Crystal, Symmetry, System, Method, Remark, Result
hexagonal NbP, "P6_3/mmc, #194", B4-type starting model, AM05, -, density of states within about 0.2 eV of the Fermi level 0.491 states/eV per atom; shear modulus (Hill average) 42.14 GPa; Young's modulus (Hill average) 115.4 GPa; energy relative to the I41md structure 535.1 meV/atom; Poisson's ratio (Hill average) 0.369
WNbS3Se, -, "atomically thin sheet, uniaxially strained in-plane by +1.5%, normal to a shortest lattice vector, remaining dimensions unchanged", LDA, -, density of states within about 0.2 eV of the Fermi level 0.512 states/eV per atom
rhombohedral NbTaCSi, "R3m, #160", under an applied pressure of 2.5 GPa, LDA, -, density of states within about 0.2 eV of the Fermi level 0.662 states/eV per atom; mean Fermi velocity 4.924 10⁵ m/s
trigonal TaWC2, "P-3m1, #164", -, PBE, -, density of states within about 0.2 eV of the Fermi level 0.471 states/eV per atom; mean Fermi velocity 4.447 10⁵ m/s
hexagonal NiAgCu2In2, "P-6m2, #187", -, rVV10, -, density of states within about 0.2 eV of the Fermi level 0.325 states/eV per atom
cubic NiPt, "Pm-3m, #221", -, PBE, -, density of states within about 0.2 eV of the Fermi level 1.610 states/eV per atom
CdZn3B, P6/mmm, at 6 GPa, PBE, doubtful, density of states within about 0.2 eV of the Fermi level 0.268 states/eV per atom
tetragonal SnSb, "P4/mmm, #123", uniaxial strain ∥ [110]: -0.75%, r²SCAN, -, "density of states within about 0.2 eV of the Fermi level 0.516 states/eV per atom; energy relative to the unstrained cell 0.072 meV/atom; uniaxial stress, positive in tension -0.154 GPa"
YPd2Sb2, P4/nmm, -, LAK, -, density of states within about 0.2 eV of the Fermi level 0.455 states/eV per atom
NbWS4, -, "sheet, +1.2% biaxial strain in its plane", AM05, -, "density of states within about 0.2 eV of the Fermi level 0.432 states/eV per atom; energy relative to the unstrained cell 4.138 meV/atom; mean in-plane stress, positive in tension 1.823 N/m"
CoAuGeSi, Pmn21, -2.4% biaxial strain in the (010) plane, PBE, -, density of states within about 0.2 eV of the Fermi level 0.372 states/eV per atom
ZnAl, R-3m, +1% biaxial strain in the (0001) plane, LDA, -, density of states within about 0.2 eV of the Fermi level 0.294 states/eV per atom; mean Fermi velocity 14.47 10⁵ m/s